Calculated properties

Task: estimate the vdW-DF3-opt2 result for SnSeTe [Pnma].
Answer: N(E) within ~0.4 eV of EF 0.284 states/eV per atom

Q: What does DFT-PBEsol give for the Mg2Pd(101) surface [I4/mcm] (8.4 Å thick film)?
A: The N(E) within ~0.2 eV of EF is 0.386 states/eV per atom.

Task: estimate the DFT-PBEsol result for the Ti2CoNi2Si4(11-20) surface [P3m1] (5.8 Å thick film).
Answer: surface formation energy 2.22 J m-2

Q: What does DFT-PBEsol give for a 2D sheet of Sb2Te3?
A: The electron affinity (EA) is 4.30 eV.